orthorhombic NbCa2SbO7 (#46)
functional: DFT-r2SCAN
energy gain on self-trapping of an excess electron: 0.37 eV
electron polaron level depth (E_CBM − ε_pol): 1.15 eV

Ni3Sn-type AlLa3
functional: DFT-r2SCAN
magnetic moment per atom: 0.00 μB/atom

clinopyroxene MgGeO3 (C2/c), (110) surface
functional: r2SCAN+rVV10
remark: about 0.3 eV less on a face of like energy
electron affinity at the semilocal level: 3.96 eV
E_vac − E_VBM (semilocal DFT): 7.33 eV

Ni7Ti9O24 (P1)
functional: r2SCAN+U
remark: the magnetic order is undecided
magnetic moment per atom: 0.10 μB/atom

cubic LiCs7Ge8 (#205)
functional: DFT-r2SCAN
atomic volume: 39.1 Å^3/atom

Heusler MnRu2Sb
functional: DFT-r2SCAN
magnetic moment per atom: 0.00 μB/atom

Fe8Pt (I4/mmm)
functional: DFT-r2SCAN
density ρ: 9.69 g/cm³
signed distance to the hull of all other phases (positive above): 32 meV atom⁻¹
cohesive energy per atom: 4.86 eV per atom
DOS at the Fermi level: 0.54 per eV per atom

rhombohedral Hf3CaN4 (#166)
functional: r2SCAN+rVV10
atomic volume: 12.1 Å^3/atom

monoclinic Ga3Te2Se (#8), (133) facet
functional: r2SCAN+rVV10
remark: may be polar
E_surf: 0.46 J/m²

monoclinic Ti12O25 (#12)
functional: DFT-r2SCAN
rigidity modulus: 70 GPa
elastic modulus: 188 GPa

hexagonal InBaGe4N7 (#186), (0001) facet
functional: DFT-r2SCAN
remark: may be polar
E_surf: 1.50 J/m²

AgZr6P3S6 (P-31m)
functional: DFT-r2SCAN
bulk modulus K: 58 GPa

TiO2 (Imma), (101) surface, on: cation
functional: r2SCAN+U
adsorption energy E_ads of H2O on a surface metal or metalloid cation: -0.73 eV
adsorption energy E_ads of NH3 on a surface metal or metalloid cation: -0.97 eV
relative energy of adsorption ΔE_ad(H2O) − ΔE_ad(NH3) at a surface metal or metalloid ion: 0.23 eV

Ca3Mg8RuRh3 (I4/mmm), (001) surface
functional: DFT-r2SCAN
E_surf: 1.03 J/m²

Sc3Ir2Si3 (Cmcm)
functional: DFT-r2SCAN
bulk modulus K: 151 GPa

tetragonal NiPb15S32 (#79)
functional: r2SCAN, harmonic
r2SCAN frequency of the lowest optical mode at Γ (negative values denote imaginary frequencies): 19 cm-1
frequency of the top phonon branch at Γ at the r2SCAN level, ignoring LO-TO splitting: 495 cm-1
lowest r2SCAN phonon frequency at zone-boundary points q = G/2 (negative if imaginary): 21 cm-1
r2SCAN most negative phonon frequency (0 if no imaginary modes): 0 cm-1
highest frequency in the r²SCAN phonon dispersion: 495 cm-1
avg. phonon freq. (DFT, r2SCAN): 162 cm-1

monoclinic In2Sr9As6Te3 (#12), neutral vacant Te site, Te-rich
functional: r2SCAN+rVV10
E_form: 4.33 eV

MgAlBO4 (P1)
functional: DFT-r2SCAN
calculated band-gap energy: 6.41 eV

triclinic Pd15GdPSe31 (#1)
functional: r2SCAN+rVV10
rigidity modulus: 20 GPa
elastic modulus: 52 GPa

hexagonal Hg2Ta3Sc2C4 (#194), (0001) facet
functional: DFT-r2SCAN
WF: 4.31 eV

IrPd7Bi2Sb6 (P-3m1), (10-10) surface
functional: RPBE
RPBE adsorption energy of H: -0.23 eV
RPBE adsorption energy of S: -0.23 eV
hydrogen adsorption energy minus sulfur adsorption energy calculated with the RPBE functional: 0.00 eV

rhombohedral Al2SbSe (#160)
functional: r2SCAN+D4
enthalpy of formation: -0.40 eV per atom

orthorhombic Mg2TeS (#33)
functional: r2SCAN+rVV10
density ρ: 3.16 g/cm³
signed distance to the hull of all other phases (positive above): 45 meV atom⁻¹
cohesive energy per atom: 3.61 eV per atom

orthorhombic Ga2Ir2Ge (#60), no spin
functional: DFT-r2SCAN
density ρ: 12.81 g/cm³
cohesive energy per atom: 5.21 eV per atom
DOS at the Fermi level: 0.065 per eV per atom